Computed values

With DD-PBE0 on HSE06 geometries, we obtain for substitutional Pd on the Al site (Pd_Al) in wurtzite aluminum nitride (P63mc, hexagonal) (charge 0, spin 3/2, about C3v symmetry, nucleus: Al with 4 N at 1.86 to 1.90 Å, 3.14 Å from the atom with the most spin, mean of 6 alike) (remark: the isotropic part lacks core polarization) a ²⁷Al isotropic hyperfine coupling constant of -1.08 MHz and a ²⁷Al dipolar hyperfine coupling b (A∥ = a_iso + 2b) of 0.42 MHz. Calculations on a Cl–Zr defect pair (Cl_O–Zr_Al) in α-alumina (charge 0, spin 1, about C1 symmetry, nucleus: Al with 6 O at 1.82 to 2.00 Å, 3.72 Å from the atom with the most spin) with r2SCAN on HSE06 geometries (remark: the ground state is unsure; the isotropic part lacks core polarization) yield a ²⁷Al isotropic hyperfine coupling constant of 11.7 MHz and a ²⁷Al dipolar hyperfine coupling b (A∥ = a_iso + 2b) of 0.59 MHz. With r2SCAN on HSE06 geometries, we obtain for Al on Hf's site next to Al on Hf's site in monoclinic HfO2 (P21/c) (charge -1, spin 1/2, about C1 symmetry, nucleus: Al with 4 O at 1.84 to 1.88 Å, part of the defect, 2.62 Å from the atom with the most spin) (remark: this charge is never the stable one; the isotropic part lacks core polarization) a ²⁷Al isotropic hyperfine coupling constant of -13.1 MHz and a ²⁷Al dipolar hyperfine coupling b (A∥ = a_iso + 2b) of 0.36 MHz. With DD-PBE0 on HSE06 geometries, we obtain for an Al–Al defect pair (Al_Si–Al_Si) in sinoite (disilicon dinitride oxide) (charge -1, spin 1/2, about C1 symmetry, nucleus: Al with 1 O at 1.70 Å and 3 N at 1.81 to 1.87 Å, part of the defect, 1.87 Å from the atom with the most spin) (remark: the isotropic part lacks core polarization) a ²⁷Al isotropic hyperfine coupling constant of -23.6 MHz and a ²⁷Al dipolar hyperfine coupling b (A∥ = a_iso + 2b) of 0.48 MHz. With PBEsol on HSE06 geometries, we obtain for an Al–Si defect pair (Al_Ge–Si_Ge) in α-quartz germanium dioxide (charge 0, spin 1/2, about C1 symmetry, nucleus: Al with 4 O at 1.70 to 1.87 Å, part of the defect, 1.87 Å from the atom with the most spin) (remark: HSE06, which gave the structure, may spread the hole too far; the isotropic part lacks core polarization) a ²⁷Al isotropic hyperfine coupling constant of -24.6 MHz and a ²⁷Al dipolar hyperfine coupling b (A∥ = a_iso + 2b) of 0.36 MHz. Calculations on an Al–Be defect pair (Al_Ga–Be_Ga) in hexagonal gallium nitride (charge 0, spin 1/2, about Cs symmetry, nucleus: Al with 4 N at 1.88 to 1.90 Å, part of the defect, 1.89 Å from the atom with the most spin) with r2SCAN on HSE06 geometries (remark: the isotropic part lacks core polarization) yield a ²⁷Al isotropic hyperfine coupling constant of -27.7 MHz and a ²⁷Al dipolar hyperfine coupling b (A∥ = a_iso + 2b) of 0.81 MHz. Calculations on an Al–Ta defect pair (Al_Hf–Ta_Hf) in HZO (Pc, monoclinic) (polar orthorhombic phase, Hf and Zr in alternate (001) planes, charge -1, spin 1/2, about C1 symmetry, nucleus: Al with 6 O at 1.89 to 2.12 Å, part of the defect, 3.75 Å from the atom with the most spin) with DD-PBE0 on HSE06 geometries (remark: the isotropic part lacks core polarization) yield a ²⁷Al isotropic hyperfine coupling constant of 0.24 MHz and a ²⁷Al dipolar hyperfine coupling b (A∥ = a_iso + 2b) of 0.37 MHz.